ζ-niobia, point defect Ni_Nb | DFT (r2SCAN) (remark: this charge state isn't settled) | nearest-neighbor Ni-O distance (charge state +2) 1.81 Å | Ni dopant offset from the lattice site at q = +2 0.53 Å | nearest-neighbor Ni-O distance (charge state +1) 1.82 Å | Ni dopant offset from the lattice site at q = +1 0.40 Å | nearest-neighbor Ni-O distance (charge state 0) 1.81 Å | Ni dopant offset from the lattice site at q = 0 0.28 Å
Hf–N bond scission in HfF3-NHHf(OH)3 (oxidized Hf nitride surface cluster) by aqueous HF in the presence of H3O⁺, route starting with metal binding of the new group, in 1 M pre-associated etchant with 3 extra explicit solvent waters | PBE0-D3(BJ)/SMD//B3LYP-D4 (remark: this method missed its lab check; includes the metal's uptake of water; the metal may hold too few waters; forms with a further bridge, which can be much lower, were left out) | G(reactant complex) − G(separated reactants) at 25 °C -196.8 kJ mol⁻¹ | Gibbs free energy of the first transition state (Hf-F bond formation) relative to the separated reactants at 25 °C -162.9 kJ mol⁻¹ | G(intermediate) − G(separated reactants) at 25 °C (bond intact, new non-aqua ligand on the metal) -229.0 kJ mol⁻¹ | Gibbs free energy of TS2 (Hf–N bond cleavage) relative to the separated reactants at 25 °C -174.4 kJ mol⁻¹ | G(product complex) − G(separated reactants) at 25 °C -308.6 kJ mol⁻¹
Bi_3 cluster on Mo(110) with a 1/2 ML (2×1) O overlayer in threefold hollows, most stable structure located, not reacted with the substrate | DFT-PBEsol (remark: the same calculation in r2SCAN+rVV10 missed its lab check; a cluster changed between flat and heaped in this method) | E_b/n relative to isolated adatoms (positive = attractive) -0.02 eV | E_detach (one atom to an isolated adatom) -0.04 eV | binding energy per atom relative to free atoms (positive = bound) 3.24 eV
diamond (Fd-3m) with Al on 3.12% of the C sites (5.5×10²¹ cm⁻³), periodic array of neutral dopants, at the undoped r2SCAN lattice, no spin-orbit coupling | DFT (r2SCAN) (remark: not checked against measurements; its carriers are neither clearly free nor bound; the valence band edge is ill-defined) | doping-induced shift of the lowest sublevel of the split valence band edge -1.480 eV | spectral weight of the lowest sublevel of the split valence band edge 27 % | dopant-induced energy shift of the second-lowest-lying state split from the valence-band edge 0.844 eV | VBM spectral weight (second split component from the bottom) 67 %
amorphous In-Zn mixed oxide with a molar In-to-Zn ratio of 5:1, In atom (with a share of the trapped electrons; neighbours O at 2.13, 2.22, 2.25 and 2.27 Å; nearest metal In at 3.02 Å; 1.81 Å from the defect) at an O vacancy (charge 0; the missing O was bonded to 3 In; nearest metals In at 1.8 Å, In at 1.9 Å, In at 2.2 Å, Zn at 3.4 Å and Zn at 3.5 Å) | DFT (r2SCAN) (remark: such values missed their lab check, which had only other elements; a learned potential made the glass; it may ionize in a larger cell; includes a lasting rearrangement of the glass) | quadrupole coupling constant C_Q of ¹¹⁵In -147 MHz | asymmetry η_Q of the quadrupole coupling tensor 0.38
gas-phase ion-pair formation e⁻ + VEt3(OH) → VEt3⁺ (rearranged) + OH⁻ + e⁻ | r2SCAN-D4//ωB97X-D3(BJ) (remark: not checked against measurements) | thermochemical threshold at 0 K 8.88 eV
GaSb (F-43m) with Te replacing 3.12% of the Sb atoms (5.5×10²⁰ cm⁻³), ordered neutral dopants, r2SCAN+rVV10 lattice parameters of the pristine host, spin-orbit coupling neglected | TASK on r2SCAN geometries (remark: not checked against measurements) | band velocity renormalization v/v_undoped at the Fermi surface (corrected for Brillouin-zone folding) 0.97 | spectral weight of the unfolded band at the Fermi surface 92 % | Te-projected weight of the band at E_F 3.4 % | projected weight of the undoped band on the atom to be replaced, at the Fermi surface 1.6 %
initially bare (001)-oriented monoclinic WO3 with 3.7 × 10¹⁴ S atoms/cm² incorporated in place of O, reaction O(surface) + 1/2 S2(g) → S(surface) + 1/2 O2(g), 1.08 nm² surface cell | HSE06//r2SCAN+rVV10 (remark: not checked against measurements) | ΔE_r averaged over coverage from 0 to this value 1.81 eV
product complex of the gas-phase ligand exchange Ir(acac)(cod) + AlCl3 → Ir(cod)Cl + Al(acac)Cl2, singlet; acac: acetylacetonate, cod: 1,5-cyclooctadiene | ωB97X-D3(BJ) | entropy relative to the separated reactants at 298 K and 1 bar -184.6 J/(mol K) | Ir–Al bond length (additional bond between the reactants) 2.66 Å | order of the additional iridium-aluminum bond between the two reacting species from Mayer analysis 0.29 | Ir–Cl bond length (additional bond between the reactants) 2.37 Å | order of the additional iridium-chlorine bond between the two reacting species from Mayer analysis 0.54 | Hirshfeld group charge Q of the atoms originating from the first reactant 0.18 e
α-quartz silicon dioxide (space group P3221), Ge_Si–Cu_i complex, charge 0, spin 1/2, about C1 symmetry, nucleus: O with 1 Si at 1.61 Å, 1 Cu at 1.93 Å and 1 Ge at 2.09 Å, 1.93 Å from the atom with the most spin | r2SCAN on HSE06 geometries (remark: this charge is never the stable one) | oxygen-17 quadrupole coupling constant (QCC) -2.89 MHz | N↑ − N↓ in the atom's Voronoi cell 0.189 electrons
(V_O + 2H) defect near the interface of HfSiO4 with the Si(001) substrate, in amorphous HfSiO4, 0.4 Å from interface 1, where the upper (001) face of Si meets HfSiO4 | hybrid DFT (HSE06) (remark: one site in one model) | total spin moment in charge state +1 1 μB | maximum Hirshfeld spin moment on a single atom (Si), charge state +1 0.17 μB
GaN(10-10) with coadsorbed NH2 (one on each surface Ga) and H (one on each surface N), etch step *Ga + *NH2 + HF(g) → *Ga-F + NH3(g) (HF turning NH2 into NH3; once the site has reacted with 1 HF), 0.99 nm² surface cell | HSE06-D3(BJ)//r2SCAN+rVV10 (remark: not checked against measurements; a barrierless path may exist; a higher saddle may lie on the way; a lower path may exist; the saddle covers only a later part of the step; the saddle may be that of another motion) | reaction barrier measured from the adsorbed initial state 1.31 eV | saddle-point energy relative to the separated-reactant asymptote 0.66 eV | overall activation energy (maximum energy rise from any state to any later state, desorption included) 1.31 eV
β-gallia (space group C2/m), S_O–S_O complex, charge +1, spin 1/2, on the O site with 3 Ga at a mean 1.91 Å and the O site with 3 Ga at a mean 1.91 Å, about Ci symmetry, nucleus: Ga with 5 O at 1.91 to 2.12 Å and 1 S at 2.31 Å, 2.31 Å from the atom with the most spin, mean of 2 alike | DD-PBE0 on HSE06 geometries (remark: this charge is never the stable one) | ⁶⁹Ga quadrupole coupling constant -12.7 MHz | N↑ − N↓ in the atom's Voronoi cell -0.002 electrons
interstitial Ge in OH-containing a-SiO2 at one OH group per six Si, defect charge +1, energetically preferred site of each cell, arithmetic mean over cells | DFT (r2SCAN) (remark: this method missed its lab check; the glass is a bond-switching model) | d_min(Ge–X), X = any neighbouring atom 2.12 Å
AlN (aluminium nitride), point defect Co_Al, charge +1, spin 5/2, about C3v symmetry, nucleus: Co with 4 N at 1.90 Å, part of the defect and with the most spin | hybrid DFT (HSE06) (remark: transition-metal guests' couplings missed their lab check; the orbital term is left out, and may be large) | isotropic HFC a_iso for cobalt-59 -140 MHz | ⁵⁹Co dipolar hyperfine term A_dip (A_∥ = A_iso + 2A_dip) 0.84 MHz
CoAl (cobalt monoaluminide) (space group Pm-3m), P at a vacancy trap on the Al sublattice, phosphorus with 8 Co and 6 Al in its coordination shell | r2SCAN+rVV10 on rescaled r2SCAN geometries (remark: not checked against measurements; run without spin, though r2SCAN would give the crystal moments; the small cell strains the interstitial, raising its energy) | ZPE-uncorrected E_bind(P_i–vacancy) with attraction taken as positive 8.65 eV | zero-point-corrected vacancy binding energy E_bind of interstitial P (ZPE from r2SCAN, positive when binding is favorable) 8.69 eV
IrTa (space group Pmma) | DFT (r2SCAN) (remark: not checked against measurements; the lattice has imaginary phonons at 295 K in one or more functionals) | Ta s contribution to the projected density of states at the Fermi level 3 % | PDOS_Ta-p(E_F)/ΣPDOS(E_F) 2 % | Ta d contribution to the projected density of states at the Fermi level 63 % | Ir s contribution to the projected density of states at the Fermi level 2 % | PDOS_Ir-p(E_F)/ΣPDOS(E_F) 3 % | Ir d contribution to the projected density of states at the Fermi level 27 %
MgZnO2 (space group Pmc21), Pb on Mg's site, an ordered alloy | r2SCAN with HSE06 band edges (remark: spin-orbit coupling matters here, and is left out; an unsure finite-size correction; the host's gap may be too narrow) | (2+/+) thermodynamic transition level above the valence band edge 1.39 eV | (2+/+) thermodynamic transition level below the conduction band edge 2.48 eV
the aqueous cleavage of the Si-Si bond of SiH(OH)2-SiH3 (a cluster model of silicon) by HF with H3O⁺, 3 further explicit waters, etchant at 1 mol/L, its parts already together, associative path | LC-ωPBE-D3(BJ)/SMD//B3LYP-D4 (remark: this method missed its lab check) | G(reactant complex) − G(separated reactants) at 25 °C 16.8 kJ mol⁻¹ | G_rel of the 1st TS (Si–F formation with 2-fold H transfer, 25 °C, separated reactants as reference) 69.5 kJ mol⁻¹ | ΔG of the first intermediate (adduct) vs. separated reactants at 25 °C 56.9 kJ mol⁻¹ | relative Gibbs energy of TS2 (Si-Si cleavage, 25 °C, separated reactants = 0) 120.5 kJ mol⁻¹ | relative free energy of the bond-cleaved second intermediate bearing a new group on its center (25 °C, sum of isolated reactants set to zero) 98.2 kJ mol⁻¹ | G(product complex) − G(separated reactants) at 25 °C -97.5 kJ mol⁻¹
third intermediate in the aqueous cleavage of the Si-O bond of Si(OH)2-O in the ring Si(OH)2O(SiH2O)3 (a cluster model of SiO2) by HF with HCl, 3 further explicit waters, etchant at 1 mol/L, its parts already together, associative path; at this point: adduct | ωB97M-V/SMD//B3LYP-D4 | WBI of the Si–O bond to the leaving group 0.35 | IAO atomic charge at the Si centre 1.93 e | leaving-oxygen IAO charge -0.85 e | Wiberg bond order (WBO) of the new silicon–fluorine bond 0.54
bare W(110), O atom (bonded to S) of intact adsorbed MeSO3H, coverage 0.88 per nm² | r2SCAN on r2SCAN+rVV10 geometries (remark: at best metastable, as a reacted form is lower) | Bader atomic charge q(O) in the electronic ground state -1.29 e
the gas-phase protolysis MoO2F2 + (CH3)3CNH2 → MoO2((CH3)3CNH)F + HF | ωB97X-D3(BJ) | internuclear separation of the reacting Mo–F bond in the first reactant 1.84 Å | Mo–F Mayer bond order in the first reactant (reacting bond) 0.82 | q(Mo) (Hirshfeld, reactant 1) 1.10 e | reacting H-N bond distance in reactant 2 1.02 Å | Mayer bond order of the reacting H-N bond in the second reactant 0.99
reaction 3 Ni(dmap)2(g) + 1/2 [AlCl3]2(g) + 3/2 H2(g) → Ni3Al(s) + 3 Hdmap(g) + 3 CH3N(CH3)CH2C(CH3)O(g) + 3 HCl(g), Hdmap: 1-dimethylamino-2-propanol, dmap: 1-dimethylamino-2-propoxide | ωB97M-V with measured sublimation enthalpies and rev-vdW-DF2's formation energy of the solid (remark: this method missed its lab check) | enthalpy of reaction at 298 K 1.77 eV
the reaction SiH3SiH2* → SiH3* + SiH2* on Ni/Si-terminated NiSi(010) (axes b < a < c) | harmonic transition-state theory on RPBE//rev-vdW-DF2 (remark: further bonds break past the saddle) | log10 of the forward rate coefficient in s⁻¹ at 200 °C 10.0 | log10 of the forward rate coefficient in s⁻¹ at 300 °C 10.5 | log10 of the forward rate coefficient in s⁻¹ at 400 °C 10.9